1. Y2Au2Ga (Cmmm): DFT-r2SCAN E_form -0.83 eV atom⁻¹
2. NaInO2 (P63/mmc): DFT-PBEsol atomic volume 12.6 Å³ per atom
3. Hf₃Pd₃CuAu₂In₃ (Imm2): DFT-r2SCAN atomic volume 17.8 Å³ per atom
4. TaIrCu (Cmcm): OFR2 DOS within ~0.2 eV of EF 0.376 states/eV per atom
5. Ca₂SnTe₃ (P-3m1): DFT (LDA) harmonic mean of the directional hole effective masses 0.278 m₀
6. Ta₈Ge₃C (P422): DFT-r2SCAN min. optical phonon freq. at Γ (imag. as negative) 65.64 1/cm
7. MgCd3Hg2S6 (P3m1): r2SCAN+D3(BJ)-ATM+SOC E_form -0.80 eV atom⁻¹
8. CaScZn₄ (Pmmm), under biaxial strain of +1% in the (001) plane: DFT-HSE06 atomic volume 19.7 Å³ per atom